Pd substituting for C (Pd_{C}) in 4H-silicon carbide (4H polytype, C(h) site, q = +2, no phonon-carrier scattering, defect concentration 1×10²⁰ cm⁻³, T = 300 K, RTA) was studied in r2SCAN + T-matrix and Boltzmann transport (remark: this method missed its lab check on dopants that give free carriers; the defect's scattering is probably a little low), where its phonon frequency f_50 at 50% of the accumulated κph equals 5.2 THz and its phonon mean free path ℓ at which the normalised accumulated κ is 50% equals 230 nm.